DFT results

the study of a defect (r2SCAN+rVV10, against HSE06's band edges) gives a hydrogen interstitial defect in cubic LiNbIrAl [F4̄3m] a defect formation energy at mid-gap under the most favorable growth conditions of 1.37 eV.

the study of a defect (r2SCAN+rVV10, against HSE06's band edges) gives zinc substituting for copper in orthorhombic Cs₂CuVSe₄ [Fddd] a defect formation energy at mid-gap under the most favorable growth conditions of 0.44 eV.

the study of a defect (r2SCAN+rVV10, against HSE06's band edges) gives interstitial H in AgAu2TaTe4 [P-42m] a defect formation energy at mid-gap under the most favorable growth conditions of 1.24 eV.

the study of a defect (r2SCAN, against HSE06's band edges, with one trapped carrier's self-interaction removed) predicts that boron substituting for germanium in orthorhombic MgAl₃GeN₅ [Cmc2₁] has a defect formation energy at mid-gap under the most favorable growth conditions of 1.89 eV.

the study of a defect (r2SCAN, against HSE06's band edges, with one trapped carrier's self-interaction removed) gives phosphorus substituting for sulfur in monoclinic Li₃Cu₃Zn₂Al₆SeS₁₃ [P2] a defect formation energy at mid-gap under the most favorable growth conditions of 0.18 eV.

the study of a defect (r2SCAN+rVV10, against HSE06's band edges) predicts that a hydrogen interstitial defect in orthorhombic germanium(II) sulfide [Pnma] has a defect formation energy at mid-gap under the most favorable growth conditions of 1.41 eV.

the study of a defect (r2SCAN+rVV10, against HSE06's band edges) predicts that C on N's site in HfZrN2Cl2 [R3m] has a defect formation energy at mid-gap under the most favorable growth conditions of 2.06 eV.

the study of a defect (r2SCAN, against HSE06's band edges) predicts that phosphorus substituting for germanium in rhombohedral Ba₄Zn₄Ge₁₉ [R3] has a defect formation energy at mid-gap under the most favorable growth conditions of -0.61 eV.

the study of a defect (r2SCAN+rVV10, against HSE06's band edges, with one trapped carrier's self-interaction removed) predicts that antimony substituting for tellurium in orthorhombic GaTeI [Pnma] has a defect formation energy at mid-gap under the most favorable growth conditions of 0.35 eV.

the study of a defect (r2SCAN, against HSE06's band edges) gives interstitial H in Mg2GeSe3 [P-3m1] a defect formation energy at mid-gap under the most favorable growth conditions of 2.06 eV.

the study of a defect (r2SCAN, against HSE06's band edges) predicts that a hydrogen interstitial defect in monoclinic Cu₂SiSe₃ [Cc] has a defect formation energy at mid-gap under the most favorable growth conditions of 1.43 eV.

the study of a defect (r2SCAN+rVV10, against HSE06's band edges) predicts that phosphorus substituting for sulfur in triclinic (As₄S₅)(S₈)₃ [P1] has a defect formation energy at mid-gap under the most favorable growth conditions of 1.69 eV.

the study of a defect (r2SCAN+rVV10, against HSE06's band edges) gives lead substituting for bismuth in rhombohedral Bi₄Sb₃Br₂₁ [R3] a defect formation energy at mid-gap under the most favorable growth conditions of 0.02 eV.

the study of a defect (r2SCAN, against HSE06's band edges, with one trapped carrier's self-interaction removed) predicts that copper substituting for magnesium in trigonal MgZnSeS [P3m1] has a defect formation energy at mid-gap under the most favorable growth conditions of 0.26 eV.

the study of a defect (r2SCAN, against HSE06's band edges) gives a hydrogen interstitial defect in tetragonal InGa₂AlAs₄ [I4̄2m] a defect formation energy at mid-gap under the most favorable growth conditions of 1.95 eV.

the study of a defect (r2SCAN+rVV10, against HSE06's band edges) gives interstitial H in alpha-GeSe [Pnma] a defect formation energy at mid-gap under the most favorable growth conditions of 1.38 eV.